Computed values

monoclinic ScBP₂ in Cm was studied in DFT (PBE), where its mass per unit volume equals 3.072 g/cc, its mean distance to the closest neighbouring atom equals 2.135 angstrom, its lattice parameter a equals 15.19 angstrom, its cell length b equals 3.294 angstrom, its cell parameter along the c axis equals 7.962 angstrom and its β (conventional cell) equals 106.6 deg.
monoclinic GaY₅N₆ in Cm was studied in DFT (PBE), where its mass per unit volume equals 5.015 g/cc, its mean distance to the closest neighbouring atom equals 2.200 angstrom, its lattice parameter a equals 12.12 angstrom, its cell length b equals 3.862 angstrom, its cell parameter along the c axis equals 8.473 angstrom and its β (conventional cell) equals 92.21 deg.
Within DFT (PBE), trigonal ordered In₀.₅Al₀.₅BN₂ in P3m1 is found to have a mass per unit volume of 4.835 g/cc, a mean distance to the closest neighbouring atom of 1.695 angstrom, a lattice parameter a of 2.952 angstrom, a cell parameter along the c axis of 9.989 angstrom and an average distance from the B site to its 4 nearest neighbors of 1.720 angstrom.
Within DFT (PBE), cubic Ba₂RuNbO₆ in Fm3̄m is found to have a mass per unit volume of 6.943 g/cc, a mean distance to the closest neighbouring atom of 2.190 angstrom, a lattice parameter a of 8.144 angstrom and an average distance from the Ba site to its 12 nearest neighbors of 2.879 angstrom.
Within DFT (PBE), tetragonal Ca₂TiNbO₆ in P4/mmm is found to have a mass per unit volume of 4.241 g/cc, a mean distance to the closest neighbouring atom of 2.110 angstrom, a lattice parameter a of 3.957 angstrom, a cell parameter along the c axis of 7.924 angstrom and an average distance from the Ca site to its 12 nearest neighbors of 2.804 angstrom.
Zr4C3N in Pm-3m was studied in DFT (PBEsol), where its mass per unit volume equals 6.918 g/cc, its mean distance to the closest neighbouring atom equals 2.318 angstrom, its lattice parameter a equals 4.635 angstrom and its average distance from the Zr site to its 6 nearest neighbors equals 2.318 angstrom.
Within DFT (PBE), antiperovskite Fe₃ZnN (remark: doubtful) is found to have a mass per unit volume of 7.671 g/cc, a mean distance to the closest neighbouring atom of 2.039 angstrom, a lattice parameter a of 3.767 angstrom and an average distance from the Fe site to its 2 nearest neighbors of 1.883 angstrom.
rhombohedral CdGePBi in R3m was studied in DFT (PBEsol), where its mass per unit volume equals 7.139 g/cc, its mean distance to the closest neighbouring atom equals 2.558 angstrom, its lattice parameter a equals 3.488 angstrom, its cell parameter along the c axis equals 28.14 angstrom and its average distance from the Bi site to its 4 nearest neighbors equals 3.238 angstrom.
BaHfS3 in P63/mmc was studied in DFT (PBE), where its mass per unit volume equals 5.334 g/cc, its mean distance to the closest neighbouring atom equals 2.728 angstrom, its lattice parameter a equals 6.912 angstrom, its cell parameter along the c axis equals 6.200 angstrom and its average distance from the Hf site to its 6 nearest neighbors equals 2.546 angstrom.
orthorhombic SrRuO₃ in Cmcm was studied in DFT (PBEsol), where its mass per unit volume equals 6.641 g/cc, its mean distance to the closest neighbouring atom equals 2.087 angstrom, its lattice parameter a equals 3.208 angstrom, its cell length b equals 9.978 angstrom, its cell parameter along the c axis equals 7.396 angstrom and its minimum nearest-neighbour distance for Ru equals 1.937 angstrom. Measurements on SrRuO3 (orthorhombic, Pnma) find a density of 6.484 g/cm³.
Within DFT (PBE), cubic Pb₄C₃Ge in P4̄3m (-0.75% uniaxial strain along [110]) is found to have a mass per unit volume of 8.755 g/cc, a mean distance to the closest neighbouring atom of 2.409 angstrom, a min. Ge–1NN distance of 2.609 angstrom, a longest Ge–neighbour distance in the first coordination sphere of 2.612 angstrom and a mean lateral strain ε_lat of 0.202 %.
rock-salt VH in Fm3̄m was studied in DFT (PBEsol), where its mass per unit volume equals 5.803 g/cc, its mean distance to the closest neighbouring atom equals 1.952 angstrom, its lattice parameter a equals 3.903 angstrom and its average distance from the H site to its 6 nearest neighbors equals 1.952 angstrom. Measurements on VH (phase not stated) find a density of 5.4 g/cm³.